Simulation summary

crystal	case	theory	remark	result
bare W(110) slab	reaction Mo(NtBu)2(NMe2)2 → Mo(NtBu)(NMe2)2* + NtBu* (Mo(NtBu)2(NMe2)2 = bis(tert-butylimido)bis(dimethylamido)molybdenum) at a full inhibitor layer of 3-hexyne (bound by hexyne → C6H9* + ½ H2; 3.4 per nm²), less one molecule per cell,, 1.48 nm² cell, gas at 10 Pa	transition-state theory on rev-vdW-DF2//r²SCAN+rVV10	not checked against measurements; from a constrained structure, not a true saddle; the final products' energy is unknown; with estimated vibrations	log10 of net reaction events per site per second at 150 °C, disregarding competing reactions -57.7; log10 of net reaction events per site per second at 250 °C, disregarding competing reactions -47.9; log10 of net reaction events per site per second at 350 °C, disregarding competing reactions -41.3
a-SiO2 slab with 4.1 surface OH per nm²	reaction MoOF4 → MoOF3* + F* at a full inhibitor layer of acetic acid (bound by AcOH + OH* → C2H3O2* + H2O; 3.4 per nm²), less one molecule per cell,, 1.45 nm² cell, gas at 10 Pa	transition-state theory on ωB97M-V//r²SCAN+rVV10	not checked against measurements; one patch of a glass that a learned potential made; the product can fall back, so it assumes a further step that takes 1 s; the slab has a lower form; with estimated vibrations	log10 of net reaction events per site per second at 250 °C, disregarding competing reactions -15.4; log10 of net reaction events per site per second at 400 °C, disregarding competing reactions -15.1; log10 of net reaction events per site per second at 550 °C, disregarding competing reactions -14.9
a-Al2O3 slab with 7.2 surface OH per nm²	reaction [C6H6N]* + GaMe3 → Me* + [C6H6N]GaMe2 (GaMe3 = trimethylgallium) at a full inhibitor layer of aniline (bound by aniline + OH* → C6H6N* + H2O; 4.5 per nm²), 1.11 nm² cell, gas at 10 Pa	transition-state theory on HSE06-D3(BJ)//r²SCAN+rVV10	not checked against measurements; from a constrained structure, not a true saddle; one patch of a glass that a learned potential made; the slab has a lower form; with estimated vibrations	log10 of net reaction events per site per second at 150 °C, disregarding competing reactions -30.7; log10 of net reaction events per site per second at 250 °C, disregarding competing reactions -25.5; log10 of net reaction events per site per second at 350 °C, disregarding competing reactions -21.9
bare Cu(111) slab	reaction Ru(EtCp)2 → C14H17Ru* + H* (by C-H scission; Ru(EtCp)2 = bis(ethylcyclopentadienyl)ruthenium) at a full inhibitor layer of acetylacetone (enol) (bound by Hacac → C5H7O2* + ½ H2; 2.7 per nm²), less one molecule per cell,, 1.48 nm² cell, gas at 10 Pa	transition-state theory on optB88-vdW//r²SCAN+rVV10	not checked against measurements; assumes that the H is carried off; the inhibitors move aside, over an unknown barrier; with estimated vibrations	log10 of net reaction events per site per second at 150 °C, disregarding competing reactions -9.8; log10 of net reaction events per site per second at 250 °C, disregarding competing reactions -8.1; log10 of net reaction events per site per second at 350 °C, disregarding competing reactions -6.8
amorphous Si3N4 with 4.3 NH2 and 4.3 NH per nm²	reaction N-H* + SiMe3(OMe) → N-SiMe3* + MeOH (SiMe3(OMe) = methoxytrimethylsilane), 1.16 nm² cell, gas at 10 Pa	transition-state theory on ωB97M-V//r²SCAN+rVV10	r2SCAN+rVV10 missed its lab check on sticking probabilities; a higher saddle may lie on the way; its edge-sharing tetrahedra may be unusually reactive; one patch of a glass that a learned potential made; the slab has a lower form	log10 of net reaction events per site per second at 150 °C, disregarding competing reactions -11.9; log10 of net reaction events per site per second at 250 °C, disregarding competing reactions -10.2; log10 of net reaction events per site per second at 350 °C, disregarding competing reactions -9.0; log10 of net reaction events per site per second at 450 °C, disregarding competing reactions -8.2
amorphous Si2N2O functionalized with NH2 at 1.7/nm², OH at 3.4/nm² and NH at 3.4/nm²	reaction N-H* + PCl3 → N-PCl2* + HCl, 1.18 nm² cell, gas at 10 Pa	transition-state theory on rev-vdW-DF2//r²SCAN+rVV10	this method missed its lab check on sticking probabilities; its edge-sharing tetrahedra may be unusually reactive; one patch of a glass that a learned potential made; the adsorbed by-product has given its proton to another atom; the saddle covers only part of the step; the slab has a lower form	log10 of net reaction events per site per second at 150 °C, disregarding competing reactions -6.6; log10 of net reaction events per site per second at 250 °C, disregarding competing reactions -5.5; log10 of net reaction events per site per second at 350 °C, disregarding competing reactions -4.8; log10 of net reaction events per site per second at 450 °C, disregarding competing reactions -4.2
bare Ru(0001) slab	reaction [C6H5N]H* + Ti(NMe2)4 → [C6H5N]Ti(NMe2)3* + HNMe2 (Ti(NMe2)4 = tetrakis(dimethylamido)titanium) at a full inhibitor layer of aniline (bound by aniline → C6H6N* + ½ H2; 1.9 per nm²), 1.57 nm² cell, gas at 10 Pa	transition-state theory on r²SCAN+rVV10	not checked against measurements; with estimated vibrations	log10 of net reaction events per site per second at 150 °C, disregarding competing reactions -1.7; log10 of net reaction events per site per second at 250 °C, disregarding competing reactions -2.7; log10 of net reaction events per site per second at 350 °C, disregarding competing reactions -3.3
bare TiN(100) slab	reaction [C2H3O2]* + TiCl4 → Cl* + [C2H3O2]TiCl3* at a full inhibitor layer of acetic acid (bound by AcOH → C2H3O2* + ½ H2; 5.6 per nm²), 1.78 nm² cell, gas at 10 Pa	transition-state theory on rev-vdW-DF2//r²SCAN+rVV10	not checked against measurements; an unconfirmed saddle; the adsorbed precursor is ionized, so this holds only at about one per cell; the product can fall back, so it assumes a further step that takes 1 s; with estimated vibrations	log10 of net reaction events per site per second at 150 °C, disregarding competing reactions -13.7; log10 of net reaction events per site per second at 250 °C, disregarding competing reactions -13.8; log10 of net reaction events per site per second at 350 °C, disregarding competing reactions -13.8
hydroxylated m-ZrO2(-111) with 4.5 bridging OH/nm²	reaction [C6H6N]* + MoCl5 → Cl* + [C6H6N]MoCl4 at a full inhibitor layer of aniline (bound by aniline + OH* → C6H6N* + H2O; 2.3 per nm²), less one molecule per cell,, 1.33 nm² cell, gas at 10 Pa	transition-state theory on r²SCAN+rVV10	not checked against measurements; in the adsorbed product the ligand only bridges to the surface; no saddle was found; other bonds change too; the products lie above the transition state; with estimated vibrations	log10 of net reaction events per site per second at 250 °C, disregarding competing reactions -1.3; log10 of net reaction events per site per second at 400 °C, disregarding competing reactions 3.2; log10 of net reaction events per site per second at 550 °C, disregarding competing reactions 4.0
bare Mo(110)	reaction MoO2Cl2 → MoOCl2* + O* at a full inhibitor layer of methanesulfonic acid (bound by MeSO3H → CH3SO3* + ½ H2; 5.9 per nm²), 1.54 nm² cell, gas at 10 Pa	transition-state theory on optB88-vdW//r²SCAN+rVV10	not checked against measurements; an inhibitor lifts off the surface, over an unknown barrier; from a constrained structure, not a true saddle; includes a rearrangement of the surface; the inhibitors move aside, over an unknown barrier; the product can fall back, so it assumes a further step that takes 1 s; the top may be a constrained point on the way into the layer; with estimated vibrations	log10 of net reaction events per site per second at 250 °C, disregarding competing reactions -11.1; log10 of net reaction events per site per second at 400 °C, disregarding competing reactions -11.9; log10 of net reaction events per site per second at 550 °C, disregarding competing reactions -12.3
Cu2O(100) slab with 5.6 bridge-bonded OH per nm² (native Cu oxide model)	reaction O-H* + HfCl4 → O-HfCl3* + HCl at a full inhibitor layer of acetylacetone (enol) (bound by Hacac + OH* → C5H7O2* + H2O; 2.8 per nm²), 1.43 nm² cell, gas at 10 Pa	transition-state theory on rev-vdW-DF2//r²SCAN+rVV10	not checked against measurements; with estimated vibrations	log10 of net reaction events per site per second at 150 °C, disregarding competing reactions -10.9; log10 of net reaction events per site per second at 250 °C, disregarding competing reactions -9.0; log10 of net reaction events per site per second at 350 °C, disregarding competing reactions -7.6
H/Si0.5Ge0.5(100)-(2×1) (two H per dimer, one on each atom)	reaction Si-H* + SiHCl3 → Si-Cl* + SiH2Cl2, 1.22 nm² cell, gas at 10 Pa	transition-state theory on rev-vdW-DF2//r²SCAN+rVV10	this method missed its lab check on sticking probabilities; one random arrangement of the alloy; with estimated vibrations	log10 of net reaction events per site per second at 150 °C, disregarding competing reactions -14.2; log10 of net reaction events per site per second at 250 °C, disregarding competing reactions -11.5; log10 of net reaction events per site per second at 350 °C, disregarding competing reactions -9.6; log10 of net reaction events per site per second at 450 °C, disregarding competing reactions -8.2